Calculations on Sc2ReTc3 in P63/mmc with DFT-r2SCAN yield a B0 of 210 GPa.